Si(001)-(2×1) with all other surface sites capped by Br, reaction B2H6(g) → BH3* + BH3(g) (dissociative adsorption) at the two atoms of one dimer (bare Si and bare Si), 2.36 nm² cell / r²SCAN+rVV10 / B-Si bond length of the newly formed bond in the product: 2.26 Å
clean Si(001)-2×1 with a single Ga atom immediately beneath the site, reaction BH3(g) → BH2* + H* (dissociative adsorption) at the two atoms of one dimer (bare Si and bare Si), 2.36 nm² cell / r²SCAN+rVV10 / B-Si bond length of the newly formed bond in the product: 1.95 Å / H-Si bond length of the newly formed bond in the product: 1.50 Å